DFT results

| formula | case | theory | remark | result |
|---|---|---|---|---|
| Li/Ti co-doped rocksalt GaN with 12.5% Li and 25% Ti on the cation sites | zero external stress, random alloy modelled by one Ga$_{30}$Ti$_{12}$Li$_6$N$_{48}$ SQS | r2SCAN+rVV10 | not checked against measurements | lattice constant a 4.226 Å |
| In/La co-doped rocksalt AlN with 4.17% In and 4.17% La on the cation sites | zero external stress, random alloy modelled by one Al$_{44}$In$_2$La$_2$N$_{48}$ SQS | r2SCAN+rVV10 | not checked against measurements | lattice constant a 4.148 Å |
| layered hexagonal (held flat) GaN with Mg on 8.33% of the cation sites and Si on 8.33% of the cation sites | clamped to the wurtzite phase's (0001) plane at +2% biaxial strain, one quasi-random Ga40Mg4Si4N48 cell | GGA-PBEsol | not checked against measurements | lattice constant a 3.239 Å; lattice constant c 4.787 Å |
| (Zn, Si) co-doped layered hexagonal AlN with 16.7% Zn and 16.7% Si on the cation sites, layers held flat | in-plane lattice fixed to that of wurtzite (0001) at +3% biaxial strain, one Al$_{32}$Zn$_8$Si$_8$N$_{48}$ special quasirandom structure | r²SCAN | not checked against measurements | lattice constant a 3.196 Å; lattice constant c 4.366 Å |
| wurtzite ZnO doped with 8.33% Cd on the cation sites | (0001) film, 0% epitaxial strain, one Zn$_{44}$Cd$_4$O$_{48}$ SQS supercell | r²SCAN | not checked against measurements | lattice constant a 3.267 Å; lattice constant c 5.250 Å |
| cubic (zinc blende) AlN with 8.33% cation substitution by Si and 8.33% anion substitution by C | zero external stress, random alloy modelled by one Al$_{44}$Si$_4$C$_4$N$_{44}$ SQS | r2SCAN+rVV10 | not checked against measurements | lattice constant a 4.366 Å |
| cation–anion codoped Pca2₁ Hf$_{0.5}$Zr$_{0.5}$O$_2$ (Sc on 3.12% of cation sites, F on 1.56% of anion sites) | zero external stress, random alloy modelled by one Zr$_{16}$Hf$_{15}$ScO$_{63}$F SQS | r2SCAN+rVV10 | not checked against measurements | lattice constant a 5.249 Å; lattice constant b 5.040 Å; lattice constant c 5.066 Å |
| 8-formula-unit BaTiO$_3$ perovskite supercell with 1 La substituted for Ba and 1 Al for Ti | one quasi-random atomic arrangement, vanishing stress tensor, symmetry R3m, pseudo-cubic axes a, b, c from shortest to longest | GGA-PBEsol | not checked against measurements | lattice constant a 3.958 Å; lattice constant b 3.958 Å; lattice constant c 3.958 Å; volume per formula unit 61.99 Å³; mean bond angle at the anions that join octahedra 174.6 degrees; largest deviation of a cell angle from 90° 0.1 degrees |
| polar Pca2₁ ZrO$_2$ with cation-site fractions of 3.12% Ge and 3.12% Ce | zero external stress, random alloy modelled by one Zr$_{30}$GeCeO$_{64}$ SQS | DFT-LDA | not checked against measurements | lattice constant a 5.225 Å; lattice constant b 5.021 Å; lattice constant c 5.040 Å |
| Be/Hf co-doped rocksalt GaN with 16.7% Be and 16.7% Hf on the cation sites | zero external stress, random alloy modelled by one Ga$_{32}$Be$_8$Hf$_8$N$_{48}$ SQS | r2SCAN+rVV10 | not checked against measurements | lattice constant a 4.279 Å |
| Li/V co-doped rocksalt AlN with 8.33% Li and 8.33% V on the cation sites | zero external stress, random alloy modelled by one Al$_{40}$Li$_4$V$_4$N$_{48}$ SQS | DFT-LDA | not checked against measurements | lattice constant a 4.024 Å |
| zinc-blende ZnO doped with 8.33% Na on the cation sublattice and compensated by 4.17% vacancies on the O sublattice | zero external stress, random alloy modelled by one Zn$_{44}$Na$_4$O$_{46}$ SQS | r2SCAN+rVV10 | not checked against measurements | lattice constant a 4.568 Å |
| (Zn, Si) co-doped layered hexagonal GaN with 16.7% Zn and 16.7% Si on the cation sites, layers held flat | in-plane lattice fixed to that of wurtzite (0001) at +2% biaxial strain, one Ga$_{32}$Zn$_8$Si$_8$N$_{48}$ special quasirandom structure | GGA-PBEsol | not checked against measurements | lattice constant a 3.216 Å; lattice constant c 4.813 Å |
| perovskite BaZrO$_3$:Mg (1 Mg_Ba per 8 f.u.) | stress-free, space group Amm2, pseudocubic axes a ≤ b ≤ c | GGA-PBEsol | not checked against measurements | lattice constant a 4.137 Å; lattice constant b 4.178 Å; lattice constant c 4.178 Å; volume per formula unit 72.21 Å³; mean bond angle at the anions that join octahedra 166.0 degrees; largest deviation of a cell angle from 90° 0.7 degrees |
| layered hexagonal (held flat) ZnO with Na on 4.17% of the cation sites and Ga on 4.17% of the cation sites | stress-free, one quasi-random Zn44Na2Ga2O48 cell | GGA-PBEsol | not checked against measurements | lattice constant a 3.424 Å; lattice constant c 4.470 Å |
| Ruddlesden-Popper form of Ba$_4$Ti$_3$O$_{10}$ | (001) film, biaxial ε = 0%, Fmm2 structure, a and b (a ≤ b) along the ideal RP cell | DFT-LDA | not checked against measurements | lattice constant a 3.950 Å; lattice constant b 3.950 Å; lattice constant c 28.807 Å; volume per formula unit 224.77 Å³; mean bond angle at the anions that join octahedra 176.4 degrees |